Computed values

formula; system; theory; remark; Bader charge summed over all atoms from the incoming gas in the adsorbed-product configuration [e]
OH-terminated SiO2(101) (α-cristobalite, single silanols, 4.9 OH nm⁻²); etch step (*O)3SiBr + H2O(g) → (*O)2SiBr(OH) + *OH (H2O breaking the Si-O back bond), 1.63 nm² supercell; r2SCAN+rVV10; charges from the smooth valence density; -0.07